Computed values

orthorhombic Ta3CN2 [#38]
functional: rVV10
D(E) averaged from about 0.4 eV below to about 0.4 eV above EF: 0.253 states/eV per atom

orthorhombic PdNiSi2 [#31]
functional: PET-OMat-S (machine-learned potential)
volume: 14 Å3/atom

Ga8TeSe7 [P3m1], -1.6% biaxial strain in the (0001) plane
functional: PBE+D3(BJ)
ε⊥ (normal to the (0001) plane): 0.955 %

trigonal Mg4Se3Te [#156]
functional: mBJ
me*: 0.27 m_0

tetragonal In3NAs2 [#119]
functional: PBE+D3(BJ)
bulk modulus B0: 68 GPa

SnSe, nanosheet, at the lattice parameters of GeSe
functional: HSE03
electron affinity (EA): 3.0 eV

monoclinic PtPd4NiSi3 [#6]
functional: DFT (PBEsol)
D(E) averaged from about 0.2 eV below to about 0.2 eV above EF: 0.245 states/eV per atom

hexagonal NaZnCO3F [#187], pressure: 2 GPa
functional: vdW-DF-cx
remark: doubtful
reciprocal of the direction-averaged inverse hole effective mass: 2.503 m_0

rock-salt ZrC [Fm-3m]
functional: DFT (r2SCAN)
E_form: -1.1 eV/atom
expt.: formation enthalpy -47 kcal/mol, or -1.02 eV/atom (single crystal, 298.15 K)

monoclinic InGaAlN3 [#8], under biaxial strain of +2.4% in the (010) plane
functional: DFT (PBE)
theoretical Eg^dir: 0.812 eV

hexagonal ZrSiC2 [#186]
functional: DFT (PBEsol)
bulk modulus B0: 166 GPa

orthorhombic Ru11Pt [#25], +0.75% axial strain in the [100] direction
functional: DFT (r2SCAN)
lattice parameter a: 2.729 Å
b-axis length: 12.84 Å
cell length c: 4.686 Å
mass density: 13.22 g/cm3
average nearest-neighbor distance ⟨dNN⟩: 2.626 Å
shortest Pt–X distance (X in the first shell): 2.686 Å

hexagonal Nb4VN5 [#187], +2% (0001) biaxial strain, out-of-plane dimension fixed
functional: DFT (PBE)
D(E) averaged from about 0.2 eV below to about 0.2 eV above EF: 0.153 states/eV per atom

tetragonal PbSn4Te5 [#139]
functional: SevenNet-l3i5 (machine-learned potential)
volume: 33 Å3/atom

tetragonal Y2Ti2O5S2 [#139], pressure: 4 GPa
functional: DFT (PBEsol)
remark: doubtful
average high-frequency dielectric constant: 6.928
orientationally averaged refractive index in the long-wavelength limit: 2.632

cubic PbV2SnO6 [#225]
functional: DFT (r2SCAN)
D(E) averaged from about 0.2 eV below to about 0.2 eV above EF: 0.307 states/eV per atom
spin polarization near the Fermi level: 99.57 %
largest single-site spin moment (m_max): 1.062 Bohr magnetons

trigonal TiMoC [#156], +0.5% axial strain in the [0001] direction
functional: DFT (PBE)
D(E) averaged from about 0.2 eV below to about 0.2 eV above EF: 0.605 states/eV per atom
⟨vF⟩: 1.980 10⁵ m/s
strain energy Es: 0.198 meV per atom
uniaxial tensile stress (negative in compression): 1.708 GPa

SrCaCu2Sb2 [P-3m1], +2% uniaxial strain along [0001]
functional: PET-OMat-S (machine-learned potential)
volume: 25 Å3/atom

In2GaP3 [I-4m2]
functional: MACE-MPA-0 (machine-learned potential)
volume: 25 Å3/atom

cubic BaCdFeH6 [#216], at the lattice parameters of BaSrFeH6
functional: hybrid DFT (HSE06)
theoretical bandgap: 2.5 eV

monoclinic ZrS2 [#14], under biaxial strain of -0.8% in the (010) plane
functional: DFT (PBEsol)
d_max from S to its first coordination shell: 2.647 Å
ε⊥ (normal to the (010) plane): 0.621 %

monoclinic Ag2Cu3PdSn2 [#6]
functional: MACE-MPA-0 (machine-learned potential)
shear modulus (VRH average): 23.06 GPa
Young's modulus E in the Hill approximation: 63.81 GPa

monoclinic Li2TeO3 [#9]
functional: MACE-MPA-0 (machine-learned potential)
bulk modulus B0: 49 GPa

rhombohedral BaCaTi2O6 [#160]
functional: DFT (PBEsol)
E_form: -3.2 eV/atom